Simulation summary

WSi(001) (P4/nmm) by RPBE -> RPBE E_ads(CO, molecular) -0.46 eV
MnCoNiGe(110) (F-43m) by RPBE -> RPBE E_ads(CO, molecular) -1.60 eV
Mo3GaSi5(001) (I4mm) by RPBE -> RPBE E_ads(CO, molecular) -0.36 eV